Task: estimate the r2SCAN result for CuTa (#129).
Answer: calculated band gap E_g 0.0 eV

Q: What does r2SCAN give for Ag2GeHgSe4 (#31) (under biaxial strain of +2% in the (001) plane)?
A: The calculated band gap E_g is 0.0 eV.

Task: estimate the MACE-MPA-0 (machine-learned potential) result for InZrN2 (P4/mmm).
Answer: V/N 13 Å³/atom

Task: estimate the HSE06+D3(BJ) result for phosphine (#40).
Answer: V/N 14 Å³/atom

Q: What does r2SCAN give for NiCo4Ge2 (R-3m) (+0.75% biaxial strain in the (0001) plane) (remark: doubtful)?
A: The V/N is 12 Å³/atom.

Q: What does HSE06 give for CoCuPt4Ru2 (#123) (-1.5% biaxial (001) strain at constant perpendicular cell length)?
A: The magnetic moment is 0.9 μB/atom.

Q: What does HSE06 give for VCu3 (Pm-3m)?
A: The bulk modulus is 112 GPa.

Q: What does WC give for AgAl4Co2 (#166) (↑↓↑↓ spin stacking of (11-20) planes)?
A: The magnetic moment is 0.0 μB/atom.

Task: estimate the MS1 result for HfLaO6Sb (#149) (under biaxial strain of +1% in the (11-20) plane).
Answer: calculated minimum vertical band gap 3.934 eV

Q: What does PBEsol give for Cd5ZnS3Se3 (P3m1) (-1.5% biaxial strain in the (10-10) plane)?
A: The calculated band gap E_g is 0.6 eV.

Q: What does r2SCAN give for Ba5N2SSe (#8) (constrained to the Sr5N2SeS lattice)?
A: The hole eff. mass (directional harmonic avg.) is 1.470 m_0.

Q: What does PET-OMat-S (machine-learned potential) give for C2Fe2Y (#139) (constrained to the LaFe2C2 lattice)?
A: The Voigt–Reuss–Hill shear modulus is 47.35 GPa, the isotropic Young's modulus in the Voigt–Reuss–Hill (VRH) scheme is 121.7 GPa, the elastic stiffness constant C11 is 212.2 GPa, the elastic stiffness constant C12 is 31.63 GPa, the elastic stiffness constant C13 is 53.49 GPa and the elastic stiffness constant C33 is 153.0 GPa.